Computed values

crystal; space group; system; theory; remark; result
adsorbed CH3CH(CH3)OH on Rh(111) (cyclopentadienyl precoverage 1.9 nm⁻²); -; 1.57 nm² of surface per periodic cell; rev-vdW-DF2; "this method missed its lab check on clean surfaces; the clean surface's cell may differ in width"; weakening of adsorption relative to the clean surface (positive if weaker) 0.14 eV
hydroxylated monoclinic HfO2(-111), with 2.3 terminal OH and 2.3 bridging OH per nm²; -; reaction O-H* + SiH3(NiPr2) → O-SiH3* + HNiPr2 (first ligand exchange), 1.31 nm² cell; r²SCAN+rVV10; not checked against measurements; "adsorption energy before reaction (negative if bound) -1.02 eV; reaction energy ΔE, separated reactants → separated products -0.99 eV; reaction energy for the lowest-energy site found, between separated reactants and separated products -1.08 eV"
(1-102)-oriented α-Al2O3 with 4.1 HF/nm² adsorbed on a previously adsorbate-free surface; -; simulation cell with a 1.22 nm² cross-section parallel to the surface; r²SCAN+rVV10; from a provisional projection; "F-Al ICOHP (avg.), added F attached to 1 Al -7.03 eV; mean fluorine–aluminum bond order (ICOBI) for added fluorine bound to 1 Al 0.53"
Ti atom inserted into amorphous Si3N4; -; q = +4, midgap Fermi level, mean over the most stable site in each supercell; HSE06 on r²SCAN geometries; "not checked against measurements; a learned potential made the glass; the guest binds to a flaw of the glass in some cells"; solution energy (atomic Ti reference) -1.70 eV
amorphous In-Zn oxide (In:Zn = 2:1); -; "O atom (bonded to 3 In and 1 Zn; 2.92 Å from the defect) at an O vacancy (charge +2; the missing O was bonded to 4 In; nearest metals In at 2.3 Å, In at 2.4 Å, In at 2.5 Å, In at 2.8 Å and Zn at 3.4 Å)"; LAK on r²SCAN geometries; "such values missed their lab check; a learned potential made the glass; the sign means little, as η is near 1"; ¹⁷O quadrupolar coupling constant C_Q 2.89 MHz
rhombohedral perovskite LaAlO3; -; Ca_La–H_i, ground-state configuration in each charge state; DD-r²SCAN; "rough, as the host's stress is far from linear; the supercell may bias an open shell's anisotropy; not checked against measurements"; "strain derivative of the defect formation energy, dE_f/dε, for biaxial tension in the (001) plane, q = +1, EF at the VBM -53 meV/%; strain derivative of the defect formation energy for uniaxial stress along [100] (tensile strain positive), charge state +1, EF at the VBM, minimum over defect orientations -48 meV/%; formation energy change per unit tensile strain under [100] uniaxial stress, highest value over orientations, q = +1, EF at the valence band maximum 20 meV/%"
the aqueous cleavage of the Ge-O bond of Ge(OH)3-OGe(OH)3 (a cluster model of GeO2) by HF; -; no further explicit waters, etchant at 1 mol/L, associative path; LC-ωPBE-D3(BJ)/SMD//B3LYP-D4; "this method missed its lab check; the change with temperature is unreliable"; common logarithm of the transition-state theory (TST) rate per bond per second in 1 molar etchant at 80 °C 2.3
an O vacancy near the interface of Al2O3 on As-terminated GaAs(001); -; 1.8 Å into the amorphous Al2O3 from interface 1, the upper As-terminated (001) face of GaAs against Al2O3, total charge +2, reaction: H in the O vacancy + H on a nearby anion → the vacancy + H2; r²SCAN + harmonic transition-state theory; "one path at one site in one model; a carrier stays in the bands, so the reacting atoms have another charge; a lower spin state wasn't relaxed; only H's modes are counted, with one too many at the saddle; no tunnelling; not checked against measurements"; "deuterium kinetic isotope effect (kH/kD) on the forward rate constant at 125 °C 1.2; deuterium kinetic isotope effect (kH/kD) on the forward rate constant at 400 °C 1.1; reverse-rate isotope ratio, H over D, at T = 125 °C 0.8; reverse-rate isotope ratio, H over D, at T = 400 °C 1.0"
bare RuAl(110); -; ordered monolayer of the thiol C7H8S (R-SH → RS* + ½ H2, R = benzyl); BEEF-vdW on rev-vdW-DF2 geometries; "not checked against measurements; r2SCAN+rVV10's magnetism here may be an artefact; a small difference, which magnifies errors; at one density or more, a ring has leant over, and binds through its carbons"; incremental reaction energy per added molecule (3.19 → 3.99 nm⁻², negative if exothermic) -2.4 eV
S-covered Mo(211) at a coverage of 1.0 S atoms/nm², starting from the clean surface; -; removal of one surface atom as Mo(g), simulation cell with a 0.97 nm² cross-section parallel to the surface; r²SCAN+rVV10; "not checked against measurements; an upper bound; its electronic state is in doubt; r2SCAN+rVV10's magnetism here may be an artefact"; E_removal (easiest site found, any ligands from the surface) 6.90 eV
wurtzite CdS, space group P6₃mc (No. 186), doped with Cl at 1.39% of the S sites (2.8×10^20 cm^-3); -; periodically arranged neutral impurities, cell dimensions from r2SCAN+rVV10 for the undoped crystal, no spin-orbit interaction; r²SCAN; the same calculation in HSE06 missed its lab check; "increase in the optical gap ΔEg,opt (undoped host, rigid bands, equal electron density) 0.768 eV; optical mass for the same number of electrons added to the frozen bands of the undoped host 0.305 m₀; unscreened plasmon energy of the undoped host at matched electron density in the rigid-band approximation (RBA) 1.12 eV"
gaseous GaMe2(iPr-amd); -; name: (N,N'-diisopropylacetamidinato)dimethylgallium; binary-encounter-Bethe (BEB) theory on G0W0 levels//ωB97X-D3(BJ); not checked against measurements; "total electron-impact ionization cross section Q_ion(8 eV) 0.0286 Å²; total electron-impact ionization cross section Q_ion(10 eV) 0.566 Å²; total electron-impact ionization cross section Q_ion(12 eV) 1.64 Å²; total electron-impact ionization cross section Q_ion(15 eV) 5.25 Å²; total electron-impact ionization cross section Q_ion(20 eV) 13.5 Å²; total electron-impact ionization cross section Q_ion(30 eV) 25.4 Å²"
N_O defect near the interface between amorphous Al2O3 and the amorphous InGa3Zn2O8 beneath it; -; at a depth of 6.3 Å in amorphous InGa3Zn2O8 from interface 1, with 1 Ga, 2 In and 1 Zn nearest neighbors; HSE06; "one site in one model; shallow levels aren't counted; includes a wider rearrangement of the stack; a more oxidized form may be more stable"; "q(EF = E_VBM), a-InGa3Zn2O8 5 e; most stable charge state when EF lies at the CBM of a-InGa3Zn2O8 -1 e"
rock-salt MgO; -; Al_Mg–V_Mg, charge +1, spin 1, about C2v symmetry, nucleus: Al with 6 O at 1.91 to 2.05 Å, part of the defect, 3.58 Å from the atom with the most spin; r²SCAN on HSE06 geometries; -; "²⁷Al quadrupolar coupling constant -1.68 MHz; spin-up minus spin-down electron count in the atom's Voronoi cell -0.001 electrons"
InAl3As4; P-43m; C on Al's site, an ordered alloy; r²SCAN; -; "shortest C–As separation, defect charge -2 1.97 Å; C displacement from the ideal lattice site, charge state -2 1.63 Å"
w-AlN; -; Ca_Al–Ti_Al, charge -1, spin 1/2, about Cs symmetry, nucleus: N with 3 Al at 1.86 to 1.87 Å and 1 Ti at 2.05 Å, 2.05 Å from the atom with the most spin; DD-PBE0 on HSE06 geometries; the sign means little, as η is near 1; e²Qq/h (¹⁴N) 0.37 MHz
thermal ALD of CoSi on Co/Si-terminated CoSi(100) from Co(acac)3, then Si3H8; -; doses: 10 Pa for 2 s then 100 Pa for 10 s, with 5 s purges, acac: acetylacetonate; a mean-field microkinetic model on r²SCAN+rVV10//rev-vdW-DF2 (worse than guessing on published processes); "this model missed its lab check; the model has no sink for the precursor's carbon, so any that stays limits growth; the slab's lower magnetic state isn't used; no growth of CoSi, with solid SiO2 favoured; that may be false, as this functional puts deposition too far uphill"; "net GPC (Co, 100 °C) 0.00 atoms/nm²; net GPC (Si, 100 °C) 0.00 atoms/nm²; net GPC (Co, 200 °C) 0.00 atoms/nm²; net GPC (Si, 200 °C) 0.00 atoms/nm²; net GPC (Co, 300 °C) 0.00 atoms/nm²; net GPC (Si, 300 °C) 0.00 atoms/nm²"
wurtzite GaN; P63mc; B_Ga–Mn_Ga, charge +1, spin 3/2, about C1 symmetry, nucleus: Ga with 4 N at 1.94 to 1.98 Å, 3.12 Å from the atom with the most spin; r²SCAN on HSE06 geometries; "the isotropic part lacks core polarization; in a test radical the isotropic part was over 25% off the all-electron value"; "isotropic hyperfine parameter a(⁶⁹Ga) 29.8 MHz; b(⁶⁹Ga) (axial hf term, A∥ = a + 2b) 1.73 MHz"
diamond cubic Si; Fd-3m; Te on Si's site next to Te on Si's site, charge +1, spin 1/2, about C3v symmetry, nucleus: Si with 4 Si at 2.34 to 2.36 Å, 5.75 Å from the atom with the most spin, mean of 3 alike; r²SCAN on HSE06 geometries; probably depends on the cell's size; spin-up minus spin-down electron count in the atom's Voronoi cell 0.005 electrons
α-cristobalite SiO2(101) with 4.9 single silanols per nm²; -; loss peak (mostly the Si-O stretch of O bonded to Mo and Si) in the infrared difference spectrum (after less before, reacting groups only, field normal to the surface, 20 cm-1 line width) of the step O-Mo(NMe2)3* → O-MoH(NMe2)2* + MeN=CH2 (earlier: Mo(NMe2)4 binds at O-H and loses NMe2 as HNMe2), 1.6 nm² cell; r²SCAN+rVV10; "such values missed their lab check in r2SCAN+rVV10; the product may have lower forms"; harmonic vibrational frequency 1058 cm^-1
Al(N(CH3)2)2Cl adsorbed on Al/Cu-terminated η2-CuAl(001) (axes b < c < a); -; -; rev-vdW-DF2; this method missed its lab check on binding energies; "ΔG_ads (harmonic approximation, 200 °C, 10 Pa) -1.61 eV; ΔG_ads (harmonic approximation, 300 °C, 10 Pa) -1.28 eV; ΔG_ads (harmonic approximation, 400 °C, 10 Pa) -0.96 eV"
cubic MgZn3Se4; P-43m; Cu_i, alloy with ordered site occupancies; HSE06; -; shortest Cu–Se separation, defect charge +1 2.50 Å
reaction HCl* → Cl* + H* on Si-terminated NiSi2(111) precovered with 15.6 Ni per nm²; -; 1.15 nm² of surface per periodic cell; r²SCAN+rVV10//rev-vdW-DF2; not checked against measurements; ΔE_rxn (species adsorbed separately) -0.61 eV
N on C's site near the interface of nitrided SiO2 on the polar faces of 4H-SiC; -; 4H-SiC (0001) Si-face/SiO2 after nitridation, interface 1, 1.4 Å into the 4H-SiC; TASK; "one site in one model; a metastable level in HSE06; the same calculation in HSE06 missed its lab check"; thermodynamic transition level ε(0/-1) relative to the 4H-SiC valence band maximum 2.48 eV
gas-phase dissociative ionization e⁻ + AlCl2(hmds) → AlCl(hmds)⁺ (rearranged) + Cl + 2 e⁻; -; hmds: bis(trimethylsilyl)amido; B2GP-PLYP-D3(BJ)//ωB97X-D3(BJ); not checked against measurements; 0 K thermochemical threshold energy 11.04 eV
(In, Gd)-codoped w-AlN with In on 8.33% and Gd on 8.33% of cation sites; -; stress-free, Al40In4Gd4N48 SQS supercell, one configuration; r²SCAN+rVV10; -; "mass density 4.342 g cm⁻³; ω_eff,⊥ of the polar phonons (⊥ c) 610 cm^-1; effective polar phonon frequency parallel to c 553 cm^-1"
substitutional F at the O site in a-InGaZnO with In:Ga:Zn = 1:4:1; -; averaged over 4 sites with 3 Ga around the substituted O; HSE06; "a learned potential made the glass; not checked against measurements; some of the neutral vacancies are shallow in r2SCAN, and may ionise in a larger cell"; Fermi level, counted upwards from the conduction band minimum, at which the ion takes two electrons and parts into a neutral O vacancy and a distant ion (charge +1) 0.19 eV
orthorhombic Al2Ti; Cmmm; rearranged defect that started as C on the Al site, started at Al(2b), a < b convention; r²SCAN + defect scattering theory; "not checked against measurements; a host atom left its site as it relaxed"; "isotropic average of the dilute-limit defect resistivity per at.% 67.8 μΩ cm per at.%; residual resistivity increase per at.% of defects along [100], dilute limit 45.2 μΩ cm per at.%; Δρ0,b/c in the dilute limit 68.4 μΩ cm per at.%; c-axis residual resistivity per atomic percent in the dilute limit 89.8 μΩ cm per at.%"
amorphous In-Ga-Zn oxide (In:Ga:Zn = 1:3:6); -; Zn atom (bonded to 5 O at 1.96 to 2.33 Å), defect-free, quenched sample 5; r²SCAN with semicore states; "such values missed their lab check; a learned potential made the glass"; C_Q (e²qQ/h) of ⁶⁷Zn 12.3 MHz
reaction HCl* → Cl* + H* on Si-terminated PtSi(011) (axes b < a < c) precovered with 6.3 Cl per nm²; -; 1.58 nm² of surface per periodic cell; harmonic transition-state theory on optB88-vdW//rev-vdW-DF2; "the same calculation in rev-vdW-DF2 missed its lab check on clean surfaces' barriers; the layer rearranges into a higher form than its reference, and a lower one may exist; the surface itself rearranges"; log10 of the reverse rate coefficient in s⁻¹ per surface site at 300 °C, for unit coverages of the reacting species 6.2
amorphous In-Ga oxide (In:Ga = 2:1); -; "O atom (bonded to 3 In and 1 Ga; 2.93 Å from the defect) at interstitial H (charge +1; as a hydroxyl; nearest metals In at 2.5 Å, In at 2.5 Å, In at 2.8 Å, In at 3.0 Å and In at 3.1 Å)"; r²SCAN; "such values missed their lab check; a learned potential made the glass"; "¹⁷O quadrupolar coupling constant C_Q 1.99 MHz; EFG asymmetry parameter η 0.23"
InGaZnO4 (amorphous, quench rate = 3 K/ps); -; "O atom (bonded to 1 In, 1 Ga and 2 Zn; 2.13 Å from the defect) at interstitial H (charge -1; as a hydroxyl; nearest metals Ga at 2.4 Å, Ga at 2.4 Å, Zn at 2.6 Å, Ga at 3.2 Å and Ga at 3.3 Å)"; LAK on r²SCAN geometries; "such values missed their lab check; a learned potential made the glass; it may ionize in a larger cell; metals trap two of the electrons, and in HSE06 such forms are almost never as stable as charge +1"; ¹⁷O quadrupolar coupling constant C_Q 2.15 MHz